DFT results

crystal; space group; case; functional; remark; result
low quartz (SiO2); -; Ge replacing Si, net spin 0 μB at charge 0 and 1 μB at charge -1; DD-r2SCAN + one-dimensional multiphonon theory with HSE06 coupling; "the same atoms are lower as another defect; one vibration describes it poorly; from an extrapolated curve; such values missed their lab check badly, and real capture can be far faster"; direct multiphonon capture cross-section at 300 K (electron capture at charge 0) 3.9e-17 cm²
4H-SiC; -; Se replacing C, on the hexagonal site of C, net spin 0 μB at charge +2 and 1 μB at charge +1; DD-r2SCAN + one-dimensional multiphonon theory with HSE06 coupling; "from an extrapolated curve; near or past the s-wave limit, so it only shows fast capture; such values missed their lab check badly, and real capture can be far faster"; direct multiphonon capture cross-section at 300 K (electron capture at charge +2) 6.8e-14 cm²
GaN; -; Mo interstitial defect, net spin 2 μB at charge +4 and 3 μB at charge +3, in a metastable form at charge +4; r2SCAN + one-dimensional multiphonon theory with HSE06 coupling; "one charge would lose its carrier to a band; from an extrapolated curve; other routes probably dominate; such values missed their lab check badly, and real capture can be far faster"; direct multiphonon capture cross-section at 300 K (electron capture at charge +4) 3.9e-22 cm²
m-HfO2; -; In-vacancy pair (In_Hf–V_O), on the O site with 3 Hf neighbours at a mean 2.08 Å, net spin 1 μB at charge +2 and 0 μB at charge +1; DD-r2SCAN + one-dimensional multiphonon theory with HSE06 coupling; "the host also self-traps holes; from an extrapolated curve; such values missed their lab check badly, and real capture can be far faster"; direct multiphonon capture cross-section at 300 K (hole capture at charge +1) 1.5e-17 cm²
Si; -; Rh interstitial defect, net spin 2 μB at charge +1 and 1 μB at charge 0; DD-r2SCAN + one-dimensional multiphonon theory with HSE06 coupling; "from an extrapolated curve; such values missed their lab check badly, and real capture can be far faster"; direct multiphonon capture cross-section at 300 K (hole capture at charge 0) 9.1e-15 cm²
β-Si3N4; -; H-O pair (H_i–O_i), net spin 1 μB at charge 0 and 0 μB at charge -1, in a metastable form at charge -1; r2SCAN + one-dimensional multiphonon theory with HSE06 coupling; "one charge is never the lowest (negative U); from an extrapolated curve; near or past the s-wave limit, so it only shows fast capture; such values missed their lab check badly, and real capture can be far faster"; direct multiphonon capture cross-section at 300 K (hole capture at charge -1) 3e-14 cm²
monoclinic ZnGaInO4; P2/m, monoclinic; Rh replacing Ga, with its cations ordered, net spin 1 μB at charge +1 and 2 μB at charge 0; HSE06 + one-dimensional multiphonon theory; "from an extrapolated curve; such values missed their lab check badly, and real capture can be far faster"; "direct multiphonon capture cross-section at 300 K (hole capture at charge 0) 3.8e-17 cm²; direct multiphonon capture cross-section at 150 K (hole capture at charge 0) 4.2e-17 cm²; direct multiphonon capture cross-section at 450 K (hole capture at charge 0) 3.7e-17 cm²; direct multiphonon capture coefficient at 300 K (hole capture at charge 0) 3.1e-10 cm³/s; activation energy of the capture cross-section near 300 K (hole capture at charge 0) 0.00 eV"
β-Ga2O3; C2/m; N on O's site, on the O site with 3 Ga neighbours at a mean 1.87 Å, net spin 1 μB at charge 0 and 0 μB at charge -1, in a metastable form at charge -1; r2SCAN + one-dimensional multiphonon theory with HSE06 coupling; "other routes probably dominate; such values missed their lab check badly, and real capture can be far faster"; direct multiphonon capture cross-section at 300 K (electron capture at charge 0) 5.2e-18 cm²